| crystal | space group | case | method | remark | result |
|---|---|---|---|---|---|
| intermetallic PdNi | #166 | In_Pd defect, 6.25% In substitution | DFT-PBEsol | - | DOS within ~0.4 eV of EF 1.422 states/eV per atom; spin polarization near EF -57.76 %; maximum spin magnetic moment on a single atom 0.785 μ_B |
| hafnium tantalum carbide (HfTaC2) | #123 | Hf_Ta^{0} defect, 32-atom supercell | DFT-PBEsol | - | DOS within ~0.4 eV of EF 0.228 states/eV per atom |
| MoTaS2Se2 | #187 | As_S defect, 1 in every 8 substituted | rev-vdW-DF2 | - | DOS within ~0.4 eV of EF 0.418 states/eV per atom |
| intermetallic TiNbRu2 | #225 | - | DFT-PBEsol | doubtful | DOS within ~0.4 eV of EF 0.850 states/eV per atom |
| cubic perovskite BaMoO3 | Pm-3m | neutral Mo vacancy, 40-atom cell | DFT (r2SCAN) | doubtful | DOS within ~0.4 eV of EF 0.361 states/eV per atom |
| In2PSb | #156 | Cd_In defect (next to 3 P and 1 Sb), 1 in every 18 substituted | DFT-PBEsol | - | DOS within ~0.4 eV of EF 0.107 states/eV per atom |
| tantalum tin sulfide (Ta3SnS6) | #193 | V_Ta^{0} defect (site 2 of 2), 40-atom supercell | DFT-PBEsol | - | DOS within ~0.4 eV of EF 0.349 states/eV per atom |
| WRe3B8 | Cm | neutral Re vacancy (site 2 of 2), 24-atom cell | optB88-vdW | - | DOS within ~0.4 eV of EF 0.282 states/eV per atom |
| TaMo2Cu2Al6 | Cm | neutral Ta-on-Mo antisite (next to 8 Al, 3 Cu and 1 Mo), 33-atom cell | AM05 | - | DOS within ~0.4 eV of EF 0.458 states/eV per atom |
| intermetallic Cu2Al3 | #164 | V_Cu^{0} defect, 30-atom supercell | RPBE | - | DOS within ~0.4 eV of EF 0.296 states/eV per atom |
| titanium ruthenium iridium oxide (TiRuIr2O8) | #35 | N_i^{0} defect, 24-atom supercell | DFT-PBE | - | DOS within ~0.4 eV of EF 0.457 states/eV per atom |
| SnSi3C2Ge2 | #156 | - | DFT (LDA) | - | DOS within ~0.4 eV of EF 0.113 states/eV per atom |
| BaTaNb2O6 | Amm2 | neutral Nb interstitial, 30-atom cell | DFT (LDA) | - | DOS within ~0.4 eV of EF 0.335 states/eV per atom |
| WVS2Se2 | #156 | - | r2SCAN+rVV10 | - | DOS within ~0.4 eV of EF 0.171 states/eV per atom; spin polarization near EF -33.00 %; maximum spin magnetic moment on a single atom 0.999 μ_B |
| C14 YOs2 | P63/mmc | Sc substituting for Y, 25% Sc | DFT (LDA) | - | DOS within ~0.4 eV of EF 0.931 states/eV per atom |
| intermetallic TiMn2 | #194 | Cr_Mn defect (site 2 of 2), 12.5% Cr substitution | TPSS | - | DOS within ~0.4 eV of EF 1.231 states/eV per atom |
| scandium niobium silicide (ScNbSi2) | #26 | V_Si^{0} defect (next to 4 Nb, 3 Sc and 2 Si), 32-atom supercell | DFT-PBE | - | DOS within ~0.4 eV of EF 0.432 states/eV per atom |
| AlB2-type VB2 | - | Ti_V defect, 1 in every 8 substituted | DFT-PBE | - | DOS within ~0.4 eV of EF 0.404 states/eV per atom |
| intermetallic Ti4CrFe2Ni | #160 | Cr_Ni^{0} defect, 32-atom supercell | DFT-PBE | - | DOS within ~0.4 eV of EF 0.873 states/eV per atom; spin polarization near EF -12.91 %; net spin magnetization integrated over the cell 2.924 μ_B; maximum spin magnetic moment on a single atom 1.458 μ_B |
| W4Ge3Si5 | #38 | Mo_W defect (next to 2 Ge and 8 Si), 25% Mo substitution | DFT-PBEsol | - | DOS within ~0.4 eV of EF 0.170 states/eV per atom |
| rhombohedral Sb | - | - | rSCAN | doubtful | DOS within ~0.4 eV of EF 0.139 states/eV per atom |
| hexagonal HfB2 | - | Pb_Hf defect, 12.5% Pb substitution | DFT (LDA) | - | DOS within ~0.4 eV of EF 0.135 states/eV per atom |
| intermetallic Ru5Pt | #187 | V_Ru^{0} defect (site 3 of 3), biaxially strained by +1.5% in the (0001) plane, cell of 24 atoms | rev-vdW-DF2 | - | DOS within ~0.4 eV of EF 1.168 states/eV per atom |
| GeSi4C | #156 | - | DFT-PBE | - | DOS within ~0.4 eV of EF 0.104 states/eV per atom |